Computed values

Crystal; Symmetry; System; Theory; Remark; Result
F-covered α-cristobalite SiO₂(101), 4.9 F per nm²; -; ligand transfer F* + SiHCl(CH3)2 → H* + SiFCl(CH3)2, which hands H to a top Si atom (originally bonded to 3 O and 1 F), 1.63 nm^2 surface supercell; r2SCAN+rVV10; -; length of the newly formed H-Si bond in the product 1.46 Å
subsurface interstitial O under the Rh(100) surface; -; 1.7 O atoms/nm², most stable site 2.15 to 4.3 Å deep; rev-vdW-DF2; -; "largest shift in a host atom's position 0.35 Å; host-lattice distortion energy E_dist 1.77 eV"
bare monoclinic HfO2(-111); -; "surface Hf atom (bonded to 6 O, and to Se of the adsorbate; 1.3 Å below the adsorbate-free surface's top heavy atom; one of 2 alike) beside reacted H2Se (split into HSe (on Hf) and H (on O)), coverage 0.76 per nm²"; PBEsol ΔSCF on r2SCAN+rVV10 geometries; "its lab check passed, but had no case like this; other products may be lower; less sure for a transition metal in a compound"; hafnium 4f7/2 core-electron binding energy shift (ΔCEBE) from the same level in the substrate 0.01 eV
bilayer of PtSSe (S-Pt-Se from the bottom) on ZrS₂ in AbC AcB stacking; -; anion positions in capital letters, lowest plane first, strained to remove the lattice mismatch; DFT-LDA; not checked against measurements; "perpendicular distance between facing atomic planes of neighbouring layers 2.776 Å; potential step ΔV (upper minus lower vacuum) 631.7 mV; interlayer shear mode (SM) frequency for rigid layers 18.2 cm-1; wavenumber of the rigid-layer breathing mode 38.7 cm-1"
α-Al2O3; R-3c; F on O's site next to Zr on Al's site, charge +1, spin 1/2, about C1 symmetry, nucleus: Zr with 5 O at 1.99 to 2.16 Å and 1 F at 2.12 Å, part of the defect and with the most spin; PBEsol on HSE06 geometries; "hardly checked against measurements for such a metal; the orbital term is left out, and may be large; the isotropic part lacks core polarization"; ⁹¹Zr anisotropic hyperfine coupling constant b (A∥ = a + 2b) 25.5 MHz
hydrolytic cleavage of the zirconium–oxygen bond of the ZrO₂ model compound ZrF₃-OZr(OH)₃ by H₃O⁺ in aqueous acid; -; explicit solvation by 3 extra waters, 1 molar etchant, hydrolytic mechanism; LC-ωPBE-D3(BJ)/SMD//B3LYP-D4; "this method missed its lab check; the change with temperature is unreliable; the metal has fewer neighbors than in many solids, so may react far more easily than its film; the metal may hold too few waters; ωB97M-V's barriers on metals are below measured ones; forms with a further bridge, which can be much lower, were left out"; "per-bond log10 TST rate (rate in s⁻¹) for 1 M etchant at T = 80 °C 4.9; per-bond log10 TST rate (rate in s⁻¹) for 1 M etchant at T = 160 °C 6.4"
an O vacancy holding one H in amorphous In-Sn-Zn oxide (In:Sn:Zn = 1:1:1); -; -; DD-PBE0; "a learned potential made the glass; not checked against measurements; in r2SCAN it would probably ionise first at some sites"; "standard deviation across sites of the minimum activation energy for a single hop of H from a metal to a hydroxyl, in the +1 charge state 0.35 eV; standard deviation over sites of the lowest single-hop migration barrier for H moving between metal atoms, charge state +1 0.49 eV"
amorphous In-Ga-Zn oxide (In:Ga:Zn = 5:1:6); -; "O atom (neighbours Zn at 2.01 Å (which has 4 O), In at 2.09 Å (4 O), In at 2.24 Å (5 O), In at 2.28 Å (6 O); 2.61 Å from the defect) at an O vacancy (charge 0; the missing O was bonded to 3 In and 1 Zn; nearest metals Zn at 1.6 Å, In at 2.1 Å, In at 2.3 Å, In at 2.8 Å and In at 2.9 Å)"; LAK with a full core hole on r2SCAN geometries; "such values missed their lab check; a learned potential made the glass"; "O K-edge XANES onset shift (same atom, with defect minus without) -0.39 eV; defect-induced shift of the same atom's O K-edge absorption centroid -0.18 eV"
reaction Hf(MeCp)2* + H* → Hf(MeCp)* + MeCpH* on Si-terminated HfSi(210) (axes b < c < a); -; MeCpH: 1-methylcyclopentadiene; harmonic transition-state theory on optB88-vdW//rev-vdW-DF2; "the same calculation in rev-vdW-DF2 missed its lab check on barriers; only an estimate, as no saddle converged"; log10 of the reverse rate constant in s⁻¹ at 300 °C, per site at unit coverages 12.2
baddeleyite (ZrO₂); -; Ag-on-Zr substitution, charge -2, spin 1/2, about C1 symmetry, nucleus: Ag with 4 O at 2.07 to 2.21 Å, part of the defect and with the most spin; r2SCAN on HSE06 geometries; -; Voronoi spin population of the atom 0.479 electrons
H-saturated Si(100)-2×1 (two H per dimer, one on each Si); -; "band of the bend of CH bonded to two C (mixed with the C-C stretch of CH bonded to two C; the highest in wavenumber of 9 such; one mode per cell) at the reacting site after the step Si-H* + SiPh(OMe)3 → Si-SiPh(OMe)2* + MeOH, supercell cross-section 1.2 nm²"; DFT (PBEsol); the product may have lower forms; harmonic frequency ω 1462 cm-1
H_i in a-Sn-Zn-O (Sn:Zn = 1:2); -; sample mean; r2SCAN + transition-state theory; "a learned potential made the glass; the activation energy is too high, to judge by measurements on In-Ga-Zn oxides"; "trap-limited defect diffusivity at 100 °C as log10(D in cm²/s), EF at the CBM, trapping in charge state -1 -15.8; trap-limited defect diffusivity at 200 °C as log10(D in cm²/s), EF at the CBM, trapping in charge state -1 -12.8; trap-limited defect diffusivity at 300 °C as log10(D in cm²/s), EF at the CBM, trapping in charge state -1 -10.9; trap-limited defect diffusivity at 400 °C as log10(D in cm²/s), EF at the CBM, trapping in charge state -1 -9.5"
bare Cu(110); -; reaction SiH4 → SiH3* + H* (dissociative adsorption), 1.08 nm² cell; r2SCAN+rVV10; not checked against measurements; "E_ads before reaction (negative = bound) -1.00 eV; ΔE_rxn from the separated reactants to the product -1.18 eV; product energy referenced to the separated reactants, at the energetically preferred site found -1.68 eV"
protolytic elimination of HBr from WBr₂F₃ + HF to form WBrF₄ in the gas phase; -; -; transition-state theory with Eckart tunneling on PBE0-D3(BJ)//ωB97X-D3(BJ); "the same calculation in ωB97M-V missed its lab check on rates; overstated, as the saddle lies below the reactants; strong spin-orbit coupling is left out"; "log10 of the high-pressure-limit rate constant (cm³ molecule⁻¹ s⁻¹) at 100 °C -12.1; log10 of the high-pressure-limit rate constant (cm³ molecule⁻¹ s⁻¹) at 200 °C -12.4; log10 of the high-pressure-limit rate constant (cm³ molecule⁻¹ s⁻¹) at 300 °C -12.6; log10 of the high-pressure-limit rate constant (cm³ molecule⁻¹ s⁻¹) at 400 °C -12.7"
β-Si₃N₄(0001) with 6.0 OH/nm² and 6.0 NH/nm²; -; "band of the bend of OH bonded to Si (mixed with the Si-O stretch of OH bonded to Si; the lower in wavenumber of 2 such; one mode per cell) at the reacting site after the step O-H* + HfCl4 → O-HfCl3* + HCl, supercell cross-section 1.5 nm²"; r2SCAN+rVV10; "not checked against measurements; the product may have lower forms"; IIR per cell (E ⊥ surface) 26 km/mol
GaMe3 adsorbed on bare ZrN(100); -; coverage 0.73 per nm², intact; rev-vdW-DF2; the same calculation in r2SCAN+rVV10 missed its lab check; binding energy to the surface (negative if bound) -1.59 eV